Simulation summary

Task: estimate the r²SCAN+rVV10 result for wurtzite Al0.67Sc0.33N in which Mg replaces 2.08% of the cations and O replaces 2.08% of the anions (stress-free, one quasi-random Al31Sc16MgN47O cell).
Answer: c-axis longitudinal acoustic velocity with piezoelectric stiffening 8.75 km s⁻¹

Task: estimate the r²SCAN+rVV10 result for wurtzite AlN co-doped with Zn (8.33% of cation sites) and Hf (8.33% of cation sites) ((0001) film at 0% biaxial strain, one quasi-random Al40Zn4Hf4N48 cell) (remark: not checked against measurements).
Answer: c-axis longitudinal acoustic velocity with piezoelectric stiffening 9.02 km s⁻¹

Task: estimate the DFT-PBEsol result for wurtzite AlN with Be on 16.7% of the cation sites and Si on 16.7% of the cation sites (stress-free, one quasi-random Al32Be8Si8N48 cell).
Answer: c-axis longitudinal acoustic velocity with piezoelectric stiffening 10.89 km s⁻¹

Task: estimate the DFT (LDA) result for La-doped wurtzite Al0.75Sc0.25N with La on 8.33% of cation sites ((0001) film at +2% biaxial strain, one quasi-random Al32Sc12La4N48 cell) (remark: not checked against measurements).
Answer: c-axis longitudinal acoustic velocity with piezoelectric stiffening 8.01 km s⁻¹

Task: estimate the DFT (LDA) result for In-doped wurtzite GaN with In on 8.33% of cation sites ((0001) film at 0% biaxial strain, one quasi-random Ga44In4N48 cell) (remark: not checked against measurements).
Answer: c-axis longitudinal acoustic velocity with piezoelectric stiffening 7.86 km s⁻¹

Task: estimate the DFT-PBEsol result for B-doped wurtzite GaN with B on 16.7% of cation sites ((0001) film at -3% biaxial strain, one quasi-random Ga40B8N48 cell) (remark: not checked against measurements).
Answer: c-axis longitudinal acoustic velocity with piezoelectric stiffening 8.45 km s⁻¹

Task: estimate the DFT-PBEsol result for wurtzite GaN co-doped with Mg (4.17% of cation sites) and Si (4.17% of cation sites) (stress-free, one quasi-random Ga44Mg2Si2N48 cell) (remark: not checked against measurements).
Answer: c-axis longitudinal acoustic velocity with piezoelectric stiffening 8.05 km s⁻¹

Task: estimate the r²SCAN+rVV10 result for Ga-doped wurtzite Al0.67Sc0.33N with Ga on 8.33% of cation sites ((0001) film at +3% biaxial strain, one quasi-random Al28Sc16Ga4N48 cell) (remark: not checked against measurements).
Answer: c-axis longitudinal acoustic velocity with piezoelectric stiffening 8.14 km s⁻¹

Task: estimate the DFT (LDA) result for Sb-doped wurtzite GaN with Sb on 8.33% of cation sites (stress-free, one quasi-random Ga44Sb4N48 cell) (remark: not checked against measurements).
Answer: c-axis longitudinal acoustic velocity with piezoelectric stiffening 7.48 km s⁻¹

Q: What does DFT-PBEsol give for Gd-doped wurtzite GaN with Gd on 33.3% of cation sites ((0001) film at -1% biaxial strain, one quasi-random Ga32Gd16N48 cell) (remark: not checked against measurements)?
A: The c-axis longitudinal acoustic velocity with piezoelectric stiffening is 5.79 km s⁻¹.

Task: estimate the r²SCAN+rVV10 result for wurtzite AlN co-doped with Mg (25% of cation sites) and Ta (12.5% of cation sites) ((0001) film at -3% biaxial strain, one quasi-random Al30Mg12Ta6N48 cell) (remark: not checked against measurements).
Answer: c-axis longitudinal acoustic velocity with piezoelectric stiffening 8.55 km s⁻¹

Q: What does DFT (LDA) give for wurtzite AlN with Zn on 8.33% of the cation sites and Zr on 8.33% of the cation sites ((0001) film at +2% biaxial strain, one quasi-random Al40Zn4Zr4N48 cell) (remark: not checked against measurements)?
A: The c-axis longitudinal acoustic velocity with piezoelectric stiffening is 9.01 km s⁻¹.